First-principles data

## Nb₂MnFe₃ (P6₃/mmc), (112̄2) surface plane
r²SCAN results
E_surf: 2.57 J m⁻²

## B₂AsP (I4̄2d), (102) surface plane
r²SCAN results
E_surf: 1.83 J m⁻²

## L12 trinickel silicide, (111) surface plane, spin-restricted
r2SCAN+rVV10 results
E_surf: 2.50 J m⁻²

## Al2TeSe2 (Cc), (100) surface
r2SCAN+rVV10 results
remark: may be polar
E_surf: 0.58 J m⁻²

## Fe₁₃Co₃ (P4/mmm), (210) surface plane
r²SCAN results
E_surf: 2.70 J m⁻²

## Zr₅Cu₆ (Cmmm), (001) surface plane
r²SCAN results
E_surf: 1.74 J m⁻²

## La4Cu2O (I4/mmm), (112) surface
r²SCAN results
E_surf: 0.87 J m⁻²

## La₁₂Ni₆Pb (Im3̄), (110) surface plane, spin-restricted
r²SCAN results
E_surf: 0.84 J m⁻²

## Mg₇Tl₂ (P3̄1m), (21̄1̄1) surface plane
r²SCAN results
E_surf: 0.48 J m⁻²

## Sc₂MgO (P6₃/mmc), (101̄1) surface plane
r²SCAN results
E_surf: 1.18 J m⁻²

## GePo₂O₆ (P2₁/c), (010) surface plane
r²SCAN results
E_surf: 0.77 J m⁻²

## orthorhombic neodymium cobaltite (Pnma), (120) surface plane, spin-restricted
r²SCAN results
E_surf: 1.95 J m⁻²

## Ti₃C₂As (P6₃/mmc), (101̄0) surface plane
r²SCAN results
E_surf: 1.78 J m⁻²

## Sr₂SbH (P4/mmm), (112) surface plane
r2SCAN+rVV10 results
E_surf: 0.72 J m⁻²

## HfTaFe₄ (P3̄m1), (101̄3) surface plane
r2SCAN+rVV10 results
E_surf: 3.07 J m⁻²

## W₂FeB₂ (Immm), (110) surface plane
r²SCAN results
E_surf: 3.43 J m⁻²

## LaRhBi₂ (P4/nmm), (113) surface plane
r2SCAN+rVV10 results
E_surf: 0.90 J m⁻²

## La₂RhAu (P2₁/m), (100) surface plane
r²SCAN results
E_surf: 0.75 J m⁻²

## Y5Cd4Al (P4/mmm), (215) surface
r²SCAN results
E_surf: 1.18 J m⁻²

## Mn₃Pt (P6₃/mmc), (101̄2) surface plane
r²SCAN results
E_surf: 1.74 J m⁻²

## Ca₂Pt₃Al₉ (Cmcm), (111) surface plane
r²SCAN results
E_surf: 1.46 J m⁻²

## Sr₂Ga₂S₅ (Pbca), (110) surface plane
r²SCAN results
E_surf: 0.59 J m⁻²

## Zr₅Si₂Bi (I4/mcm), (105) surface plane
r²SCAN results
E_surf: 1.61 J m⁻²

## Sr₅Rh₁₄B₁₀ (Fmmm), (117) surface plane
r²SCAN results
E_surf: 1.69 J m⁻²

## SmAuSb2 (P4/nmm), (101) surface
r²SCAN results
E_surf: 0.74 J m⁻²

## Ag₂MgGeO₄ (Pc), (110) surface plane
r²SCAN results
E_surf: 0.77 J m⁻²

## α-Si3N4 (P31c), (10-10) surface
r2SCAN+rVV10 results
E_surf: 3.20 J m⁻²
experiment: Si3N4 (phase not stated): mean surface energy = 1.8 J/m² (clean powder surface)

## zinc-blende GeSi, (311) surface plane
r2SCAN+rVV10 results
remark: may be polar
E_surf: 1.66 J m⁻²

## CuMg₂InSe₄ (I4̄2m), (211) surface plane
r²SCAN results
E_surf: 0.59 J m⁻²

## K2AuP (Cmcm), (310) surface
r²SCAN results
E_surf: 0.51 J m⁻²

## La₃Pd₂Sn₃ (Cmcm), (170) surface plane
r²SCAN results
E_surf: 0.90 J m⁻²

## CuCdGaS₃ (C222₁), (101) surface plane
r²SCAN results
E_surf: 0.50 J m⁻²